Calculated properties

When the (100) facet of tetragonal Ag2 K1 Sb1 Se4 in I$\bar{4}$2m (film thickness 17.5 Å) is calculated with DFT (PBEsol), the electron affinity is 4.31 eV. We ran DFT (PBEsol) on a sheet of Cu2SnCl6 and found that its electron affinity is 5.22 eV. When the (11$\bar{2}$0) facet of rhombohedral C1 S1 Sc1 Y1 in R3m (film thickness 7.1 Å) is calculated with WC, the electron affinity is 2.50 eV. We ran PBEsol+D3(BJ) on the (11$\bar{2}$0) facet of rhombohedral O3 Si1 Zn1 in R3m (film thickness 11.0 Å) and found that its electron affinity is 3.98 eV. We ran PBEsol+D3(BJ) on the (100) facet of tetragonal ordered Mg$_{0.75}$Zn$_{0.25}$O in P4/nmm (film thickness 4.5 Å) and found that its electron affinity is 3.41 eV. When the (11$\bar{2}$0) facet of rhombohedral Cr1 Rb1 Se2 in R$\bar{3}$m (film thickness 7.6 Å) is calculated with r2SCAN+rVV10, the electron affinity is 3.23 eV. When the (010) surface of Sr2InNbO6 in P21/c (5.8 Å film) is calculated with r2SCAN+D3(BJ)-ATM, the electron affinity is 1.72 eV. When the (100) surface of ScTaO4 in Pmn21 (5.9 Å film) is calculated with HISS+SOC, the electron affinity is 2.08 eV. We ran revTPSS on the (001) facet of pyrite-type GeN$_{2}$ (film thickness 11.7 Å) and found that its electron affinity is 3.47 eV. When the (010) facet of monoclinic In3 S6 Sc1 in P2$_{1}$/m (film thickness 5.7 Å) is calculated with DFT (LDA), the electron affinity is 5.44 eV. When the (100) surface of Ga2Al3P5 in C2 (4.3 Å film) is calculated with DFT (PBEsol), the electron affinity is 4.63 eV. When the (100) surface of MgZn2WN4 in I-42m (7.0 Å film) is calculated with HISS, the electron affinity is 5.41 eV. When a sheet of HfTiSe4 is calculated with HSEsol, the electron affinity is 5.23 eV. When neutral $\mathrm{V_{Sb}}$ in a sheet of F8 Mg1 Sb2 (33-atom host supercell) is calculated with r2SCAN+D3(BJ)-ATM, the electron affinity is 7.60 eV. When the (110) surface of TaN in I41md (5.1 Å film) is calculated with DFT (r2SCAN), the electron affinity is 2.79 eV. We ran HISS on the (001) facet of orthorhombic Ni1 O5 Ti2 in Cmcm (film thickness 4.9 Å) and found that its electron affinity is 2.07 eV. When the (001) surface of ZnWO4 in P21/c (10.3 Å film) is calculated with r2SCAN+rVV10, the electron affinity is 4.94 eV. When the (010) facet of monoclinic Mg3 N4 Sn1 Sr1 in Cm (film thickness 6.9 Å) is calculated with hybrid DFT (HSE06), the electron affinity is 3.40 eV. We ran DFT (r2SCAN) on a sheet of GaAlS3 and found that its electron affinity is 3.67 eV. When the (11-20) surface of AlP3 in R-3m (10.6 Å film) is calculated with DFT (r2SCAN), the electron affinity is 4.97 eV. We ran HISS on the (001) facet of monoclinic Co1 O4 V1 in C2/m (film thickness 5.9 Å) (remark: doubtful) and found that its electron affinity is 6.12 eV. When the (010) facet of monoclinic O3 S1 Sr1 in P2$_{1}$/m (film thickness 5.3 Å) is calculated with DFT (PBEsol), the electron affinity is 1.58 eV. When the (11$\bar{2}$0) facet of trigonal Lu2 O2 Se1 in P$\bar{3}$m1 (film thickness 7.4 Å) is calculated with HSE12, the electron affinity is 2.01 eV. When a sheet of TlGeF2Br in P21/m (2 layers) is calculated with TM (remark: doubtful: the cell may not be fully relaxed), the electron affinity is 3.24 eV. We ran r2SCAN+SOC on the (110) facet of orthorhombic Sn1 Te4 Zr1 in Imma (film thickness 11.2 Å) and found that its electron affinity is 5.21 eV. We ran DFT (PBEsol) on the (010) facet of monoclinic Hg1 I1 Sb1 Te1 in Cm (film thickness 6.4 Å) and found that its electron affinity is 3.98 eV. We ran DFT (r2SCAN) on the (010) facet of orthorhombic Ag2 Se1 in Pnma (film thickness 7.2 Å) and found that its electron affinity is 4.80 eV. When the (11-20) surface of SrHOCl in P63mc (4.1 Å film) is calculated with hybrid DFT (HSE06), the electron affinity is 1.60 eV. When the (010) surface of Li3TaO4 in C2/m (7.6 Å film) is calculated with r2SCAN+D3(BJ)-ATM, the electron affinity is 4.79 eV. We ran HISS on N substituting for O (next to 2 Ge and 1 Pd) in a sheet of Pd2GeO6 (1 in 30) (remark: doubtful) and found that its electron affinity is 5.82 eV. We ran rev-vdW-DF2 on a two-dimensional crystal of rhombohedral S2 Sb2 Te1 in R$\bar{3}$m (layer count 2) and found that its electron affinity is 5.09 eV. We ran DFT (LDA) on the (100) facet of orthorhombic Ag3 As1 Se4 in Pmn2$_{1}$ (film thickness 15.9 Å) and found that its electron affinity is 4.76 eV.